Within WC, AuGaGdZn<sub>2</sub> [#119] is found to have a total magnetic moment per atom of 1.44 Bohr magnetons per atom.

Within r2SCAN+D3(BJ)-ATM, GaOTi<sub>2</sub> [#160] is found to have a formation energy from the elements of -1.62 eV/atom.

Within HSE06, ordered MgZnSn<sub>0.5</sub>Ge<sub>0.5</sub>O<sub>4</sub> [#12] is found to have a computed band gap of 4.06 eV.

Within r2SCAN, Ir1 Ni1 Pt1 Si3 [R3m] (fixed CoPtNiSi3 cell) is found to have a nearest-neighbor distance averaged over all atoms of 2.268 Å and an average Ir-site bond length (8 nearest neighbors) of 2.462 Å.

Within optB88-vdW, Au<sub>5</sub>Ta [#65] (remark: doubtful: it includes the strain energy of another functional's geometry) is found to have a formation energy from the elements of 0.06 eV/atom.

Within LDA, NiOSc<sub>2</sub> [#160] (remark: doubtful: it includes the strain energy of another functional's geometry) is found to have a formation energy from the elements of -1.71 eV/atom.

Within PET-OMat-S (machine-learned potential), CuNb<sub>4</sub> [#69] (remark: without LO-TO splitting) is found to have a highest Γ-point phonon frequency of 221 1/cm.

Within PBEsol, AgCu<sub>2</sub>Mg [#123] (remark: without LO-TO splitting) is found to have a highest Γ-point phonon frequency of 288 1/cm.

AtAu [#216] was studied in PBEsol (remark: without LO-TO splitting), where its highest Γ-point phonon frequency equals 68 1/cm.

SSb<sub>2</sub>Se<sub>2</sub> [#12] was studied in rVV10, where its max. Γ phonon freq. (computed cell) equals 202.1 1/cm.

Within r2SCAN+D3(BJ), AlAsSeSi [#156] (remark: doubtful: two programs disagree under rev-vdW-DF2) is found to have a c-axis lattice parameter of 7.998 Å.

HfN<sub>4</sub>NbW<sub>2</sub> [#156] was studied in PBEsol, where its elastic modulus C<sub>33</sub> equals 566.5 GPa, its elastic modulus C<sub>44</sub> equals 89.32 GPa, its Poisson's ratio ν<sub>H</sub> in the Hill approximation equals 0.324, its longitudinal acoustic velocity (polycrystalline average) equals 6.156 km s⁻¹, its transverse sound velocity v<sub>t</sub> of the polycrystalline aggregate equals 3.144 km s⁻¹ and its θ<sub>D</sub> from the mean sound velocity equals 479.8 K.

Within HSE06, CoRh<sub>3</sub>Si<sub>8</sub> [#89] is found to have a cell volume per atom of 13.3 Å3/atom.

Al<sub>2</sub>AsIn<sub>2</sub>N<sub>2</sub>P [#8] was studied in LDA (remark: doubtful: it includes the strain energy of another functional's geometry), where its formation energy from the elements equals -0.44 eV/atom.

Ba2RuRhGe2 [P-4m2] was studied in HSE06 (remark: doubtful: it relaxed to a cell whose proportions differ from the given one's by over 8%), where its density of states within about 0.2 eV of the Fermi energy equals 0.700 states/eV per atom.

ordered Mg<sub>0.75</sub>Zn<sub>0.25</sub>Se [#121] was studied in PBEsol, where its electron band mass equals 0.16 mₑ.